Q: What does r²SCAN give for La4O3N in Pm-3m, No. 221?
A: The ΔH_f is -2.7 eV/atom.

Task: estimate the r2SCAN+rVV10 result for C5H7N11O6 in P-1, No. 2.
Answer: ΔH_f -0.1 eV/atom

Task: estimate the r²SCAN result for RhPt6Ga in Fmmm, No. 69.
Answer: ΔH_f -0.2 eV/atom

Q: What does r²SCAN give for Sc2AlSnC in P4/mmm, No. 123?
A: The ΔH_f is -0.6 eV/atom.

Q: What does r2SCAN+rVV10 give for C3H2CuN7 in P21/c, No. 14?
A: The ΔH_f is 0.1 eV/atom.

Q: What does r²SCAN give for Ni5SiB in P4/mmm?
A: The ΔH_f is -0.3 eV/atom.

Task: estimate the r²SCAN result for AgZnF6 in P-31c, No. 163.
Answer: ΔH_f -1.6 eV/atom

Task: estimate the r²SCAN result for Ni5Zn2GeB2 in P4/mbm, No. 127.
Answer: ΔH_f -0.2 eV/atom

Task: estimate the r²SCAN result for La3Ag5Zn6 in Immm, No. 71.
Answer: ΔH_f -0.3 eV/atom

Task: estimate the r²SCAN result for Sr2IrPt3Sn4 in P-4m2, No. 115.
Answer: ΔH_f -0.8 eV/atom

Task: estimate the r²SCAN result for SrAgAu in Pnma, No. 62.
Answer: ΔH_f -0.6 eV/atom

Task: estimate the r²SCAN result for Cu2NiAl in P4/mmm, No. 123.
Answer: ΔH_f -0.3 eV/atom